{"formula": "monoclinic HfO2(001) on amorphous SiO2", "case": "Si atom (bonded to 3 O at 1.62 to 1.68 Å and 1 Si at 2.60 Å; 1.4 Å from the defect's centre; 3.2 Å into the amorphous SiO2 from the interface) at an O vacancy (charge 0; 3.4 Å into the amorphous SiO2 from the interface) in a stack", "xc": "r²SCAN ΔSCF on HSE06 geometries", "remark": "atoms' shifts narrowly missed their lab check; one small model of the interface; the frozen core made Si's shifts 12% too large in test molecules", "core-level Si 2p binding-energy shift (relative to the same atom without the defect) [eV]": -0.71}
{"formula": "TaN", "sg": "P-62m", "case": "B migration by the interstitial mechanism, at rest B takes a site of N and pushes that atom out", "xc": "RPBE on rescaled r²SCAN geometries", "remark": "not checked against measurements", "migration barrier for diffusion along [001] (without zero-point energy) [eV]": 3.08, "migration barrier for diffusion along [001] (with zero-point energy from r2SCAN) [eV]": 3.06}
{"formula": "a parallel bilayer of MgBr2 on HfSe2 with its upper layer shifted 7/12 of the cell's long diagonal from AbC CaB stacking", "case": "sites lettered from the bottom, anions in capitals, strained to a common lattice, AbC AbC is at 1/3", "xc": "r²SCAN+rVV10", "remark": "not checked against measurements", "energy relative to AbC AbC stacking [meV per unit cell]": 13.03, "interlayer spacing between the facing atomic planes [Å]": 3.348, "electrostatic potential step (vacuum above minus below) [mV]": 76.3}
{"formula": "unfunctionalized AlN(10-10)", "case": "ordered monolayer of the amine C18H39N (R-NH2 → RNH2*, R = octadecyl), 4.32 molecules per nm², 2 per cell", "xc": "optB88-vdW on rev-vdW-DF2 geometries", "remark": "this kind of calculation missed its lab check; such changes were mostly too negative; protons moved, so the layer isn't quite the equation's product", "change in work function on coating (the step in the vacuum level, with no band bending) [eV]": -0.49}
{"formula": "hexagonal La2O3 with a bare (0001) surface", "case": "surface O atom (bonded to O and 3 La; 1.5 Å below the adsorbate-free surface's top heavy atom) beside reacted XeF2 (split into Xe (on La) and 2 × F (on La)), coverage 0.83 per nm²", "xc": "HSE06 ΔSCF on r²SCAN+rVV10 geometries", "remark": "its lab check passed, but had no case like this; the substrate's O line converged slowly; other products may be lower; a little less sure, as it converged slowly", "core-level O 1s binding-energy shift (relative to the substrate's own line) [eV]": 3.08}
{"formula": "a-In-Zn-O (cation ratio In:Zn = 1:2)", "case": "Zn atom (bonded to 4 O at 1.93 to 2.02 Å), defect-free, quenched sample 4", "xc": "HSE06 on r²SCAN geometries", "remark": "such values missed their lab check; a learned potential made the glass", "quadrupole coupling C_Q of ⁶⁷Zn [MHz]": 13.8}
{"formula": "polar orthorhombic (Pca21) ZrO2 with Ti on 12.5% of the cation sites", "case": "(001) film at 0% biaxial strain, one quasi-random Zr28Ti4O64 cell, uniform polarization reversal with oxygen crossing the cation planes, through Pbcm", "xc": "LDA", "remark": "not checked against measurements", "switching barrier [meV per formula unit]": 102.7, "energy of the reversed state relative to the start, with the dopants left in place [meV per formula unit]": 0.0, "spontaneous polarization (half the charge switched along c) [μC/cm²]": 67.3}
{"formula": "half-monolayer (2×1) phase of O in triply coordinated sites on Mo(110)", "case": "surface Mo atom (bonded to 2 O and 10 Mo, and to N of the adsorbate; 0.9 Å below the adsorbate-free surface's top heavy atom) beside reacted Hf(NEt2)4 (split into C12H30HfN3 (on O) and C4H10N (on Mo)), coverage 0.55 per nm²", "xc": "PBEsol ΔSCF on r²SCAN+rVV10 geometries", "remark": "its lab check passed, but had no case like this; other products may be lower", "core-level Mo 3d5/2 binding energy (from the Fermi level, calibrated to one measured line) [eV]": 228.28, "core-level Mo 3d5/2 binding-energy shift (relative to the substrate's own line) [eV]": 0.38}
{"formula": "monoclinic HfO2(010) between W(110) electrodes with 5.6 more O per nm²", "case": "added O atom (bonded to 3 W at 2.07 to 2.19 Å and 2 Hf at 2.28 to 2.78 Å; 1.3 Å outside the electrode's outer plane) at interstitial O (1.3 Å outside the electrode's outer plane) in a stack", "xc": "PBEsol ΔSCF on r²SCAN geometries", "remark": "atoms' shifts narrowly missed their lab check; one small model of the interface; the shift's zero is unsure by a few tenths of an eV", "core-level O 1s binding-energy shift (relative to the mean line 3 to 5.5 Å from the metal in the monoclinic HfO2(010) without the defect) [eV]": 0.22, "initial-state part of the O 1s shift (relative to the mean line 3 to 5.5 Å from the metal in the monoclinic HfO2(010) without the defect) [eV]": 1.00, "final-state (screening) part of the O 1s shift (relative to the mean line 3 to 5.5 Å from the metal in the monoclinic HfO2(010) without the defect) [eV]": -0.78}
{"formula": "a-MgSiO3", "case": "one He atom, at one cell's bottleneck, in a ring of 1 Mg, 4 Si and 5 O atoms, centred 1.71 Å from the nearest atom of the undisturbed glass, closest contact He to O 2.12 Å", "xc": "transition-state theory on r²SCAN+rVV10", "remark": "not checked against measurements; a learned potential made the glass; uncertain by an order of magnitude or more; a real film may be far more permeable", "log10 of the permeability in mol/(m s Pa) (that cell's, dilute gas, 25 °C)": -30.9, "log10 of the permeability in mol/(m s Pa) (that cell's, dilute gas, 200 °C)": -24.4, "log10 of the permeability in mol/(m s Pa) (that cell's, dilute gas, 400 °C)": -21.2, "log10 of the permeability in mol/(m s Pa) (that cell's, dilute gas, 900 °C)": -17.8}
{"formula": "Al3Ni2", "sg": "P-3m1, #164", "case": "Ti_Al, the lowest of the inequivalent sites, rich limits set by the pure elements or spontaneous vacancies, ignoring other compounds", "xc": "RPBE on r²SCAN geometries", "remark": "not checked against measurements", "solution energy (Ni-rich, Ti from bulk Ti) [eV]": -0.33, "solution energy (Al-rich, Ti from bulk Ti) [eV]": 0.66}
{"formula": "gaseous AsCl2(SMe)", "case": "name: dichloro(methanethiolato)arsine", "xc": "binary-encounter-Bethe (BEB) theory on Hartree-Fock orbitals with an ωB97M-V threshold", "remark": "this method missed its lab check", "peak total electron-impact ionization cross section [Å²]": 15.9}